DFT results

formula  symmetry  case  theory  result
CsLaTe₂  R-3m  -  SevenNet-0 (machine-learned potential)  incompressibility 20 GPa
Cu6Zn5Al  Cmmm  (010) surface, 6.3 Å film  r²SCAN  surface energy 1.38 J m⁻²